Within PBEsol ΔSCF on r2SCAN+rVV10 geometries, a C atom (bonded to O and 2 C; one of 2 alike) of intact adsorbed 2,2,6,6-tetramethyl-3,5-heptanedione (enol) on Ru(0001), with a quarter layer of O in hcp hollows (2×2) (coverage 0.57 per nm²) (remark: not checked against measurements) is found to have a core-level C 1s binding-energy shift (relative to C bonded to O and 2 C in gaseous Hthd, a mean over 2 such atoms, after adding the adsorbate-free surface's work function) of -1.32 eV.
Within PBEsol ΔSCF on r2SCAN+rVV10 geometries, a C atom (bonded to O and 2 C) of intact adsorbed hexafluoroacetylacetone (enol) on fluorinated m-HfO2(001) with 7.6 bridging F/nm² (0.95 nm⁻² coverage) (remark: not checked against measurements; one of several forms of this termination; the surface is metastable, as it has a lower form; at best metastable, as a reacted form is lower) is found to have a XPS chemical shift of C 1s referenced to C bound to O and 2 C in gaseous Hhfac, with bond lengths to heavy atoms of 1.23, 1.43 and 1.54 Å of -2.09 eV.
Within PBEsol ΔSCF on r2SCAN+rVV10 geometries, a C atom (in a molecule with no bond to the surface; bonded to 3 H and N; one of 3 alike) of intact adsorbed AlH3(NMe3) on (101)-oriented α-cristobalite SiO2 with a single-silanol surface concentration of 4.9 × 10¹⁴ cm⁻² (0.61 nm⁻² coverage) (remark: not checked against measurements) is found to have a core-level C 1s binding-energy shift (relative to C bonded to 3 H and N in gaseous AlH3(NMe3)) of -0.06 eV.
A C atom (bonded to 3 H and Al; one of 3 alike) of intact adsorbed AlMe3 on amorphous Si3N4 terminated with 4.3 F and 4.3 NH per nm² (0.86 nm⁻² coverage) was studied in r2SCAN ΔSCF on r2SCAN+rVV10 geometries (remark: not checked against measurements; one small patch, and a learned potential made the glass; the surface is metastable, as it has a lower form), where its shift in C 1s binding energy from that of C bonded to 3 H and Al in gaseous trimethylaluminum (TMA) equals -1.96 eV, its initial-state C 1s binding-energy shift vs. C bound to 3 H and Al in gas-phase trimethylaluminum equals -1.00 eV and its ΔBE_final(C 1s) vs. gas-phase AlMe3, C with 3 H and Al neighbours equals -0.96 eV.
Within PBEsol ΔSCF on r2SCAN+rVV10 geometries, a C atom (bonded to 3 H and N; one of 8 alike) of intact adsorbed Hf(NMe2)4 on (10-10)-oriented AlN whose outermost Al atoms each carry one NH2 and whose outermost N atoms each carry one H (1.08 nm⁻² coverage) (remark: not checked against measurements) is found to have a carbon 1s core-electron binding-energy shift relative to C bonded to 3 H and N in gaseous Hf(NMe2)4, averaged over 8 such atoms of -1.47 eV.
A C atom (bonded to H and 2 C, and to Cu of the surface; one of 2 alike) of intact adsorbed benzaldehyde on adsorbate-free Cu (111) facet (1.14 nm⁻² coverage) was studied in RPBE ΔSCF on r2SCAN+rVV10 geometries (remark: not checked against measurements), where its core-level C 1s binding-energy shift (relative to C bonded to H and 2 C in gaseous benzaldehyde, C-C 1.38 to 1.39 Å, after adding the adsorbate-free surface's work function) equals -1.60 eV.
Within HSE06 ΔSCF on r2SCAN+rVV10 geometries, a C atom (in C3H9Si; bonded to 3 H and Si; one of 3 alike) of reacted SiMe3Cl (split into C3H9Si (on O) and Cl (with no bond to the surface)) on a-Ta2O5 functionalized with OH at 4.7 groups/nm² (0.79 nm⁻² coverage) (remark: not checked against measurements; one small patch, and a learned potential made the glass; the surface is metastable, as it has a lower form; other products may be lower) is found to have a shift of the carbon 1s binding energy from that of carbon bonded to 3 H and one Si in trimethylsilyl chloride vapour of -1.93 eV.
Within HSE06 ΔSCF on r2SCAN+rVV10 geometries, a C atom (in C2H2; bonded to H and C, and to Ge of the surface) of reacted C2H2 (inserted into a surface Ge-Si bond) on Si0.5Ge0.5(100)-(2×1):H with one H per dimer atom (0.82 nm⁻² coverage) (remark: not checked against measurements; one random arrangement of the alloy; other products may be lower; less sure, as electrons probably drifted into a level that the hole pulls down) is found to have a C 1s core-level shift with respect to C bound to H and another C in gaseous C2H2 of -2.85 eV.
A C atom (in C6H16N, which has no bond to the surface; bonded to 2 H, N and C; one of 3 alike) of reacted NEt3 (turned into C6H16N (with H from the slab, with no bond to the surface)) on anatase TiO2(001) hydroxylated to 4.7 terminal OH groups/nm² (0.78 nm⁻² coverage) was studied in PBEsol ΔSCF on r2SCAN+rVV10 geometries (remark: not checked against measurements; the real surface's full reconstruction is left out; other products may be lower), where its core-level C 1s binding-energy shift (relative to C bonded to 2 H, N and C in gaseous NEt3) equals 1.14 eV.
Within RPBE ΔSCF on r2SCAN+rVV10 geometries, a C atom (bonded to 3 H and N; one of 4 alike) of intact adsorbed SiMe2(NMe2)2 on bare Pt(111) (coverage 0.94 per nm²) (remark: not checked against measurements) is found to have a vacuum-referenced C 1s binding-energy shift (work function of the adsorbate-free surface added) vs. gas-phase SiMe2(NMe2)2 (C bonded to 3 H and N) of -0.06 eV.
Within r2SCAN ΔSCF on r2SCAN+rVV10 geometries, a C atom (in C2H6In; bonded to 3 H and In; one of 2 alike) of the adsorbed product of the step O-H* + InMe3 → O-InMe2* + CH4 on Ge(100)-(2×1), with one OH and one H on each dimer, and every OH on the same side of the row (coverage 0.78 per nm²) (remark: not checked against measurements; the product may have lower forms) is found to have a C 1s BE shift relative to C coordinated to 3 H and one In in trimethylindium (TMI) vapor of -0.96 eV, a ΔBE_initial(C 1s) vs. C bonded to 3 H and In in gas-phase InMe3 of 0.37 eV and a relaxation contribution to the C 1s BE shift relative to C bonded to 3 H and In in the free InMe3 molecule of -1.33 eV.
A C atom (bonded to H and 2 C; 3.2 Å above the adsorbate-free surface's top heavy atom) of intact adsorbed pyridine on hydroxylated α-Al2O3(1-102) surface with 4.1 terminal and 4.1 bridging OH groups per nm² (0.82 nm⁻² coverage) was studied in r2SCAN ΔSCF on r2SCAN+rVV10 geometries (remark: not checked against measurements), where its core-level C 1s binding-energy shift (relative to C bonded to H and 2 C in gaseous pyridine, 1.39 and 1.39 Å from its heavy neighbours) equals -0.40 eV, its initial-state part of the C 1s shift (relative to C bonded to H and 2 C in gaseous pyridine, 1.39 and 1.39 Å from its heavy neighbours) equals 0.58 eV and its final-state (screening) part of the C 1s shift (relative to C bonded to H and 2 C in gaseous pyridine, 1.39 and 1.39 Å from its heavy neighbours) equals -0.98 eV.
Within r2SCAN ΔSCF on r2SCAN+rVV10 geometries, a C atom (in C9H24N3Zr; bonded to 3 H and C; one of 3 alike) of the adsorbed product of the step O-H* + Zr(NEtMe)4 → O-Zr(NEtMe)3* + HNEtMe on hydroxylated m-ZrO2(001) at a bridging OH coverage of 7.5 nm⁻² (0.93 nm⁻² coverage) (remark: not checked against measurements; the product may have lower forms) is found to have a shift in C 1s core-electron binding energy from that of C bonded to 3 H and C in gas-phase Zr(NEtMe)4 of -0.47 eV, an initial-state part of the C 1s shift (relative to C bonded to 3 H and C in gaseous Zr(NEtMe)4) of 0.60 eV and a final-state (screening) part of the C 1s shift (relative to C bonded to 3 H and C in gaseous Zr(NEtMe)4) of -1.07 eV.
Within r2SCAN ΔSCF on r2SCAN+rVV10 geometries, a C atom (bonded to H and 2 C; one of 3 alike) of intact adsorbed pyridine on bare Cu2O(111) (coverage 0.81 per nm²) (remark: not checked against measurements; another termination may be more stable; the surface is metastable, as it has a lower form; includes a rearrangement of the slab; less sure, as electrons probably drifted into a level that the hole pulls down) is found to have a C 1s core-level shift relative to C bonded to H and 2 C in gas-phase pyridine, averaged over 3 such atoms of -0.01 eV and a final-state (screening) part of the C 1s shift (relative to C bonded to H and 2 C in gaseous pyridine, a mean over 3 such atoms) of -1.59 eV.
Within r2SCAN ΔSCF on r2SCAN+rVV10 geometries, a C atom (in CH3; bonded to 3 H, and to Ga of the surface) of reacted AlMe2Cl (split into CH3AlCl (on Ga and N) and CH3 (on Ga)) on clean GaN(10-10) (1.01 nm⁻² coverage) (remark: not checked against measurements; other products may be lower) is found to have a C 1s XPS chemical shift vs. gas-phase Al(CH3)2Cl (its C bonded to 3 H and Al) of -1.83 eV, an initial-state C 1s core-level binding-energy shift (reference: C bonded to 3 H and Al in gaseous AlMe2Cl) of -0.10 eV and a final-state effect on the carbon 1s binding-energy shift relative to carbon bonded to 3 H and Al in gas-phase dimethylaluminium chloride of -1.73 eV.
Within r2SCAN ΔSCF on HSE06 geometries, a C atom (bonded to 3 Si at 1.84 to 1.90 Å and 1 Sb at 2.14 Å; bonded to the added Sb; 1.4 Å into the 4H-SiC from the interface at the Si face (0001) of 4H-SiC) at a Si dangling bond (backed by three C) with Sb in place of the Si (charge 0; 0.3 Å into the 4H-SiC from the interface at the Si face (0001) of 4H-SiC) in a stack of SiO2/4H-SiC structure with polar interfaces (remark: atoms' shifts narrowly missed their lab check; one small model of the interface) is found to have a change in the same atom's C 1s binding energy on introducing the defect of -0.15 eV.
Within HSE06 ΔSCF on r2SCAN+rVV10 geometries, a C atom (bonded to O and 2 C, and to O of the surface) of intact adsorbed acetylacetone (enol) on clean In2O3(111) (bixbyite, space group Ia-3) (0.56 nm⁻² coverage) (remark: not checked against measurements; at best metastable, as a reacted form is lower) is found to have a C 1s BE relative to C coordinated to O and 2 C in acetylacetone vapor (1.31, 1.38 and 1.49 Å from the adjacent heavy atoms) of -0.05 eV.
Within r2SCAN ΔSCF on r2SCAN+rVV10 geometries, a C atom (in C4H12NSi; bonded to N and 3 C) of the adsorbed product of the step SiH2(NHtBu)2 → SiH2(NHtBu)* + NHtBu* on bare TiN(100) (coverage 0.86 per nm²) (remark: not checked against measurements; the program warned about the relaxation's electronic state; the product may have lower forms; the hole is probably overscreened in this small cell) is found to have a core-level C 1s binding-energy shift (relative to C bonded to N and 3 C in gaseous SiH2(NHtBu)2, after adding the adsorbate-free surface's work function) of -0.97 eV and a final-state (screening) part of the C 1s shift (relative to C bonded to N and 3 C in gaseous SiH2(NHtBu)2, after adding the adsorbate-free surface's work function) of -1.60 eV.
Within PBEsol ΔSCF on r2SCAN+rVV10 geometries, a C atom (bonded to 3 H and C) of intact adsorbed EtCOOH on clean, distorted cubic TaN(100) surface (0.65 nm⁻² coverage) (remark: not checked against measurements; the thin slab distorts; the surface is metastable, as it has a lower form; the slab is probably too thin, so it may be 0.4 eV off; at best metastable, as a reacted form is lower) is found to have a C 1s core-level shift vs. C bonded to 3 H and C in gaseous propanoic acid (adsorbate-free surface work function added) of -1.76 eV.
A C atom (in C4H10Al; bonded to 3 H and C; 4.0 Å above the adsorbate-free surface's top heavy atom) of reacted AlEt3 (split into C4H10Al (on O) and C2H5 (on Zn)) on hydroxyl-terminated wurtzite ZnO(0001) with bridging OH at a surface density of 5.6 nm⁻² (0.92 nm⁻² coverage) was studied in r2SCAN ΔSCF on r2SCAN+rVV10 geometries (remark: not checked against measurements; the slab has an unscreened polarization field; other products may be lower), where its C 1s XPS chemical shift vs. C bonded to 3 H and one C in gaseous triethylaluminium equals -2.40 eV, its ΔE_i of the C 1s level w.r.t. C bonded to 3 H and C in gaseous AlEt3 equals -1.48 eV and its ΔBE_final(C 1s) vs. C bonded to 3 H and C in gas-phase TEAL equals -0.92 eV.
A C atom (in CH3; bonded to 3 H, and to 3 W of the surface) of the adsorbed product of the step AlMe3 → AlMe2* + Me* on W(110), with half a layer of O in threefold hollows (2×1) (coverage 0.88 per nm²) was studied in PBEsol ΔSCF on r2SCAN+rVV10 geometries (remark: not checked against measurements; the product may have lower forms), where its ΔBE(C 1s) vs. C bonded to 3 H and Al in AlMe3(g) (adsorbate-free surface work function added) equals -0.38 eV.
Within all-electron r2SCAN ΔSCF on r2SCAN+rVV10 geometries, a C atom (bonded to 3 F and C; one of 2 alike) of gaseous hexafluoroethane (C2F6) (free molecule) is found to have a C 1s XPS peak shift in binding energy, referenced to C with 4 bonded H neighbours in CH4 vapour of 8.68 eV.
Within RPBE ΔSCF on r2SCAN+rVV10 geometries, a C atom (bonded to H and 2 C, and to 2 Mo of the surface; one of 2 alike) of intact adsorbed (benzene)(1,3-cyclohexadiene)ruthenium on adsorbate-free Mo (110) facet (0.89 nm⁻² coverage) (remark: not checked against measurements; partly dissociated, with a bond stretched by over 18%) is found to have a core-level C 1s binding-energy shift (relative to C bonded to H, 2 C and Ru in gaseous Ru(C6H6)(chd), a weighted mean over 7 such atoms, after adding the adsorbate-free surface's work function) of -0.88 eV.
Within HSE06 ΔSCF on r2SCAN+rVV10 geometries, a C atom (in CO; bonded to O, and to N and Si of the surface) of reacted CO (turned into CH2NO (with NH2 from the slab, on Si)) on amorphous Si2N2O slab with 1.7 NH2/nm², 3.4 OH/nm² and 3.4 NH/nm² on its surface (0.85 nm⁻² coverage) (remark: not checked against measurements; one small patch, and a learned potential made the glass; the surface is metastable, as it has a lower form; other products may be lower; less sure, as electrons probably drifted into a level that the hole pulls down) is found to have a C 1s binding energy shift relative to C bonded to O in gas-phase CO of -3.97 eV.
Within r2SCAN ΔSCF on r2SCAN+rVV10 geometries, a C atom (in C2H5; bonded to 3 H and C) of reacted AlEt3 (split into C4H10Al (on Ga and O) and C2H5 (on Ga)) on bare β-Ga2O3(010) (coverage 0.73 per nm²) (remark: not checked against measurements; the surface is metastable, as it has a lower form; other products may be lower) is found to have a C 1s XPS chemical shift vs. C bonded to 3 H and one C in gaseous triethylaluminium of 0.08 eV, a ΔE_i of the C 1s level w.r.t. C bonded to 3 H and C in gaseous AlEt3 of 1.45 eV and a ΔBE_final(C 1s) vs. C bonded to 3 H and C in gas-phase TEAL of -1.37 eV.
Within RPBE ΔSCF on r2SCAN+rVV10 geometries, a C atom (in a molecule with no bond to the surface; bonded to 3 H and Pt; one of 3 alike) of intact adsorbed Pt(MeCp)Me3 on bare NiAl(110) (coverage 1.08 per nm²) (remark: not checked against measurements; the hole is probably overscreened in this small cell; a charge-transfer final state, so the main line may lie higher) is found to have a C 1s BE shift (adsorbate-free surface WF added, ref. C bonded to 3 H and Pt in MeCpPtMe3 gas) of -0.52 eV.
A C atom (in C2H5N; bonded to 3 H and N) of the adsorbed product of the step NMe2* → MeN=CH2* + H* (earlier: NMe2 is adsorbed alone) on bare Ir(111) (coverage 0.98 per nm²) was studied in r2SCAN ΔSCF on r2SCAN+rVV10 geometries (remark: not checked against measurements; the product may have lower forms), where its core-level C 1s binding-energy shift (relative to C bonded to 3 H and N in gaseous HNMe2, after adding the adsorbate-free surface's work function) equals -0.93 eV, its initial-state part of the C 1s shift (relative to C bonded to 3 H and N in gaseous HNMe2, after adding the adsorbate-free surface's work function) equals 1.71 eV and its final-state (screening) part of the C 1s shift (relative to C bonded to 3 H and N in gaseous HNMe2, after adding the adsorbate-free surface's work function) equals -2.64 eV.
Within r2SCAN ΔSCF on r2SCAN+rVV10 geometries, a C atom (bonded to H and 2 C; one of 3 alike) of intact adsorbed pyridine on a-InGaZnO4 functionalized with OH at 6.9 groups/nm² (0.86 nm⁻² coverage) (remark: not checked against measurements; one small patch, and a learned potential made the glass; the surface is metastable, as it has a lower form; a bond of the surface opens) is found to have a C 1s core-level shift relative to C bonded to H and 2 C in gas-phase pyridine, averaged over 3 such atoms of -0.57 eV, an initial-state part of the C 1s shift (relative to C bonded to H and 2 C in gaseous pyridine, a mean over 3 such atoms) of 0.53 eV and a final-state (screening) part of the C 1s shift (relative to C bonded to H and 2 C in gaseous pyridine, a mean over 3 such atoms) of -1.10 eV.
Within PBEsol ΔSCF on r2SCAN+rVV10 geometries, a C atom (in C3H8N; bonded to 3 H and N) of the adsorbed product of the step Si-H* + Hf(NEtMe)4 → Si-NEtMe* + HfH(NEtMe)3 on H/Si(100)-(2×1) (1 ML, one H per dimer atom) (0.85 nm⁻² coverage) (remark: not checked against measurements; the product may have lower forms) is found to have a C 1s CLS referenced to C bonded to 3 H and N in free Hf(NMeEt)4, average of 4 like atoms of -0.60 eV.
A C atom (bonded to 3 H and N; one of 4 alike) of intact adsorbed SiMe2(NMe2)2 on bare h-La2O3(0001) (0.83 nm⁻² coverage) was studied in PBEsol ΔSCF on r2SCAN+rVV10 geometries (remark: not checked against measurements; a little less sure, as it converged slowly), where its C 1s BE shift referenced to C attached to 3 H and one N in BDMADMS vapor equals -1.30 eV.